Computed values

| Crystal | Space group | System | Theory | Average nearest-neighbor distance ⟨d$_{NN}$⟩ [Å] | Separation of the film's two opposite outermost atomic planes [Å] | Shortest interatomic distance [Å] |
|---|---|---|---|---|---|---|
| BaIrO$_{5}$ | P$\bar{1}$, #2 | (010) face, 11.6 Å film | DFT-r2SCAN | 1.954 | 10.82 | 1.772 |